Calculated properties

With HSE06 hybrid DFT, we obtain for an Y_C center in C (#227) (q = +2, S = 3/2, approximately C_3v symmetry) (remark: such values missed their lab check; the ground state is unsure; not corrected for spin contamination) a spin-spin dipolar zero-field splitting parameter D of 1930 MHz and an unsigned ZFS E value (electron spin dipolar term only) of 0.00 MHz.